Simulation summary

| Formula | System | Functional | Remark | Transition level above valence band of 4H-SiC (0/-1) [eV] |
|---|---|---|---|---|
| •C≡Si3 defect near the interface of SiO₂ on polar-face 4H-SiC in model 3 | 1.0 Å into the 4H-SiC from interface 2, the C face, (000-1), of 4H-SiC against SiO2 | HISS | one site in one model; the same calculation in HSE06 failed its lab check | 2.32 |